DFT results

PrCo2Ge2 (I4/mmm, no. 139) | r2SCAN meta-GGA | elastic constant (C11) 209 GPa | elastic constant (C12) 48.6 GPa | elastic constant (C13) 79.6 GPa | elastic constant (C33) 167 GPa | elastic constant (C44) 81.7 GPa | elastic constant (C66) 72.5 GPa
Pd2AgSe (Cmcm, no. 63) | r2SCAN meta-GGA | elastic constant (C44) 36.2 GPa | elastic constant (C55) 51.3 GPa | elastic constant (C66) 13.9 GPa
ScO (Pmmn, no. 59) | r2SCAN meta-GGA | elastic constant (C11) 225 GPa | elastic constant (C12) 76.0 GPa | elastic constant (C13) 105 GPa | elastic constant (C22) 244 GPa | elastic constant (C23) 89.0 GPa | elastic constant (C33) 207 GPa
Sc5ZrRh6 (Cmmm, no. 65) | r2SCAN meta-GGA | elastic constant (C44) 56.9 GPa | elastic constant (C55) 56.7 GPa | elastic constant (C66) 36.5 GPa